DFT results

When C22H18N4O6S2 in P21/c, no. 14 ([100] axis strained uniaxially by +0.5%) is calculated with r2SCAN+D3(BJ)-ATM (remark: doubtful), the electron effective mass m* is 4.95 mₑ. We ran r²SCAN on Bi2WO6 in Aea2, no. 41 (biaxially strained by -1.5% in the (001) plane) (remark: doubtful) and found that its electron effective mass m* is 1.57 mₑ. We ran GGA-PBEsol on Al6Si5 in R-3c, no. 167 and found that its electron effective mass m* is 0.25 mₑ. When ordered In0.5Ga0.25Al0.25P in R3m, no. 160 (using the In2GaAlAs4 cell parameters) is calculated with GGA-PBEsol, the electron effective mass m* is 0.05 mₑ. We ran HSE06 on C10H8Br2F2N2Pd in P-1 (at 1 GPa) and found that its electron effective mass m* is 1.56 mₑ. When GaAl6NAs6 in Cm, no. 8 (using the GaAl6NP6 cell parameters) is calculated with r²SCAN, the electron effective mass m* is 0.27 mₑ. When C16H4F6P2Se2 in P-1 is calculated with GGA-PBEsol, the electron effective mass m* is 3.81 mₑ. When C24H16F4I2N2 in P-1, no. 2 ([010] axis strained uniaxially by +2.4%) is calculated with r2SCAN+D3(BJ) (remark: doubtful), the electron effective mass m* is 5.90 mₑ. When C3H3IO2 in Cmce (at 1.5 GPa) is calculated with vdW-DF-cx, the electron effective mass m* is 1.95 mₑ. We ran r²SCAN on pyrochlore Lu2Pt2O7 (under biaxial strain of -3.6% in the (111) plane, other dimensions fixed) and found that its electron effective mass m* is 1.13 mₑ. We ran HSE06 on beta-BaHfP2O8 and found that its electron effective mass m* is 0.69 mₑ. When YF3 in P63/mmc is calculated with SCAN, the electron effective mass m* is 2.40 mₑ. We ran TASK on LiAgSO4 in I-4 and found that its electron effective mass m* is 0.68 mₑ. We ran LDA on In3GaSe4 in P3m1 (-1.6% uniaxial strain along [11-20]) and found that its electron effective mass m* is 0.07 mₑ. We ran GGA-PBEsol on La5AgS8 in I-4, no. 82 (biaxially strained by -0.8% in the (100) plane) and found that its electron effective mass m* is 0.68 mₑ. We ran r²SCAN on CsCdTlP2 in C2/m, no. 12 and found that its electron effective mass m* is 0.16 mₑ. When YLuSc2O6 in P-3m1 is calculated with HLE16, the electron effective mass m* is 1.17 mₑ. When lithium niobate-type MgTiO3 (under biaxial strain of +2% in the (0001) plane, other dimensions fixed) is calculated with r²SCAN (remark: doubtful), the electron effective mass m* is 2.06 mₑ. We ran LDA on SiSn in P3m1 (remark: doubtful) and found that its electron effective mass m* is 0.24 mₑ. We ran r²SCAN on Sr2TiSnO6 in Fm-3m, no. 225 (remark: doubtful) and found that its electron effective mass m* is 3.30 mₑ. When NaSr2Ca2B3N6 in Fmmm is calculated with AM05, the electron effective mass m* is 0.39 mₑ. We ran r²SCAN on Ag2BaNb2O7 in I4/mmm, no. 139 and found that its electron effective mass m* is 0.53 mₑ. When CdSbS2Cl in C2/m, no. 12 is calculated with r²SCAN, the electron effective mass m* is 0.39 mₑ. When CaGeCl4 in C2/m is calculated with r2SCAN+rVV10, the electron effective mass m* is 0.67 mₑ.